Calculated properties

Formula & Space group & Functional & Result \\
\hline
V2WFe & Pmma & r²SCAN & formation energy -0.03 eV/atom \\
Cs$_2$PaCl$_2$F$_4$ & C2/m & HSE06 & calculated least direct gap 3.59 eV \\